Simulation summary

Compound & Symmetry & System & Theory & Remark & Atomic volume [Å³/atom] \\
\hline
LiBiCr$_{4}$O$_{8}$ & #119 & +2.4% uniaxial strain along [100] & PBEsol & - & 11.1 \\
Si$_{4}$Ge$_{3}$C & #215 & -0.5% uniaxial strain along [111] & PET-OMAD-S (machine-learned potential) & - & 17.9 \\
AlB$_{5}$N$_{6}$ & #38 & - & GFN1-xTB (tight binding) & doubtful: it relaxed to a cell whose proportions differ from the given one's by over 8% & 10.9 \\
Li$_{2}$BiSbS$_{4}$ & #51 & at 1.5 GPa & PBEsol & - & 20.3 \\